DFT results

NbZrV2Si4 in Pmm2, orthorhombic, at 12 GPa by WC => N(E) within ~0.2 eV of EF 0.669 states/eV per atom